Simulation summary

compound	space group	system	functional	remark	result
substitutional carbon (C_O) with additional hydrogen near the a-Al2O3/a-InGaZnO4 heterointerface	-	6.3 Å deep in a-InGaZnO4, measured from interface 2	r²SCAN	one site in one model; the defect moves or rebonds away from this site; an unsure charge correction; its depth differs with its charge; the passivant doesn't stay bonded at the defect; includes a wider rearrangement of the stack; not checked against measurements	binding energy (positive if bound) relative to interstitial H 4.7 Å into the amorphous InGaZnO4, Fermi level at the VBM of amorphous InGaZnO4 -0.99 eV; binding energy (positive if bound) relative to interstitial H 4.7 Å into the amorphous InGaZnO4, Fermi level at mid-gap of amorphous InGaZnO4 -0.99 eV; E_b (positive if bound) vs. interstitial H 4.7 Å into amorphous InGaZnO4, E_F at the conduction band minimum of amorphous InGaZnO4 -0.99 eV
hydroxylated monoclinic ZrO2(001), with 7.5 bridging OH per nm²	-	band of the rock of CH3 bonded to Si (mixed with the antisymmetric Si-C stretch of CH3 bonded to Si; bend of OH bonded to two Zr; the 3rd highest in wavenumber of 3 such; 2 modes per cell) at the reacting site after the step O-H* + SiMe3(NMe2) → O-SiMe3* + HNMe2, 1.1 nm² cell	rev-vdW-DF2	such values missed their lab check in r2SCAN+rVV10; the product may have lower forms	intensity-weighted average harmonic wavenumber 682 1/cm
hydroxylated (0001) surface of α-Al2O3 at a bridging OH coverage of 15.3 nm⁻²	-	band of the bend of OH bonded to two Al (the highest in wavenumber of 3 such; 2 modes per cell) at the reacting site after the step O-H* + (O)2HfCl2* → (O)3HfCl* + HCl (earlier: HfCl4 binds at O-H and loses Cl as HCl, then the grafted group loses Cl as HCl to another O-H), A_cell = 1.4 nm²	PBEsol	not checked against measurements; the product may have lower forms; rough, from few k-points	in-plane IR intensity per cell (x + y) 790 km/mol
adsorbate-free Cu (111) facet	-	Si atom (in a molecule with no bond to the surface; bonded to C and 3 Cl) of intact adsorbed Si(nPr)Cl3, surface concentration Γ = 1.14 nm⁻²	r2SCAN on r2SCAN+rVV10 geometries	at best metastable, as a reacted form is lower	Si Bader charge (ground state) 2.83 e
substrate-free Hf0.5Zr0.5O2 film 6 cation layers thick, cut parallel to the (001) plane of the antipolar Pbca crystal	-	indexed on a 10.0 × 5.2 × 5.1 Å cell, Hf and Zr in alternate planes, bare, doped with 1 Si for Hf per 53 Å² cell, dopants in the outermost cation layer	one-shot HSE06 on r2SCAN+rVV10 orbitals and geometries	the same calculation in r2SCAN+rVV10 missed its lab check	energy of segregation from the middle of the slab (negative if exothermic) -2.625 eV per Si
unpassivated (010) face of β-Ga2O3	-	ordered monolayer of the thiol C10H5F17S (R-SH → RS* + H*, R = 1H,1H,2H,2H-perfluorodecyl, H* on a surface anion), surface density 2.91 molecules per nm², 2 in each cell	optB88-vdW on rev-vdW-DF2 geometries	this kind of calculation missed its lab check; such changes were mostly too negative	work function shift ΔΦ on coating (vacuum-level step, excluding band bending) -0.02 eV
amorphous SrTiO3 network	-	reaction Ti-O + H2 → Ti-H + H-O of one molecule with one Ti-O bond, at one 1.84 Å bond picked for a low product, with the attacked Ti bonded to 5 O, and the leaving O to 1 Ti and 4 Sr at angles of 89°, 95°, 105° and 159° to the bond	r2SCAN+rVV10	not checked against measurements; a learned potential made the glass; other bonds change too; the search is unsure in glasses with a metal	encounter complex energy relative to the infinitely separated molecule and glass 0.30 eV
adsorbate-free Ta (110) facet	-	Cl atom (bonded to 3 Ta of the surface; one of 2 alike) of reacted BCl3 (split into BCl (on Ta) and 2 × Cl (on Ta)), surface concentration Γ = 0.81 nm⁻²	r2SCAN ΔSCF on r2SCAN+rVV10 geometries	not checked against measurements; other products may be lower	Cl 2p3/2 binding energy shift relative to Cl bonded to B in gas-phase BCl3 (work function of the adsorbate-free surface added) -2.37 eV; Cl 2p3/2 BE shift, initial-state part (adsorbate-free surface WF added, reference: Cl bonded to B in gas-phase BCl3) 0.95 eV; electronic relaxation part of the work-function-corrected chlorine 2p3/2 XPS shift vs. Cl attached to B in BCl3 vapour (Φ of the adsorbate-free surface added) -3.32 eV
vanadium aluminum carbide (V2AlC)	#194	gold diffusion by exchange with a vacancy, Al-site substitutional–vacancy pair, vacancy also on the Al site	optB86b-vdW on r2SCAN geometries	not checked against measurements; activation energies built on it missed their lab check	barrier to migration parallel to the (001) plane 0.70 eV; highest saddle-point energy for solute jumps, relative to the most stable solute–vacancy pair 0.69 eV
the reaction CH2CH(CH2)O* → CH2CH(CH)O* + H* on Ir(100)	-	-	rev-vdW-DF2	-	C-H bond length in the transition state (breaking bond) 1.54 Å; magnitude of the imaginary frequency at the transition state in the rigid-slab approximation 761 1/cm; net Bader charge of the adsorbate at the transition state -0.59 e; ZPE difference between transition state and initial state -0.15 eV
zinc oxide (ZnO)	-	pair made of a copper-for-zinc substitution and an indium-for-zinc substitution, charge +1, spin 1/2, about C1 symmetry, nucleus: Cu with 4 O at 1.91 to 2.14 Å, part of the defect and with the most spin	HSE06	-	∫(ρ↑ − ρ↓) dV over the atom's Voronoi cell 0.792 electrons; s-projected spin magnetization within the atom's PAW sphere 0.007 electrons; p-projected spin magnetization within the atom's PAW sphere 0.008 electrons; atomic d spin population ρ_d (PAW sphere) 0.767 electrons
amorphous multicomponent oxide with In, Ga and Zn cations in a mole ratio of 5:1:3	-	O atom (bonded to 3 In and 1 Zn; 3.86 Å from the defect) at interstitial H (charge +1; as a hydroxyl; nearest metals Zn at 2.4 Å, Zn at 2.5 Å, Zn at 2.5 Å, In at 2.6 Å and In at 2.7 Å)	LAK on r2SCAN geometries	such values missed their lab check; a learned potential made the glass; the structure isn't a minimum in HSE06; includes a lasting rearrangement of the glass	¹⁷O quadrupole coupling constant (C_Q) -2.60 MHz